Calculated properties

1. ZrTiNi in Pnma: r2SCAN magnetization M 0.0 μB per atom
2. ZrCr2Al5 in I4/mmm: r2SCAN magnetization M 0.0 μB per atom
3. PbHgPuBr6 in P312: r2SCAN+rVV10 magnetization M 0.0 μB per atom
4. Ba3P in Cmcm: r2SCAN+rVV10 magnetization M 0.0 μB per atom
5. triclinic AuCu3F8 in P-1: r2SCAN+U magnetization M 0.0 μB per atom
6. tetragonal Eu2SiO3Cl2 in I4/m: r2SCAN magnetization M 1.8 μB per atom
7. orthorhombic Ir4RhCo in Cmc2_1: r2SCAN magnetization M 0.0 μB per atom
8. orthorhombic CuCaSrO3 in Imm2: r2SCAN+U magnetization M 0.0 μB per atom
9. monoclinic Sn2MnSr2O8 in C2/m: r2SCAN+U magnetization M 0.0 μB per atom
10. trigonal VBiCsI6 in P312: r2SCAN+U+rVV10 magnetization M 0.3 μB per atom
11. monoclinic GaAgBa3 in C2/m: r2SCAN magnetization M 0.0 μB per atom
12. tetragonal Cu2KCs2F7 in I4/mmm: r2SCAN+U magnetization M 0.0 μB per atom